Simulation summary

NbPd$_{6}$Sb (No. 123) was studied in DFT (r2SCAN), where its cell volume per atom equals 15.8 Å³/atom.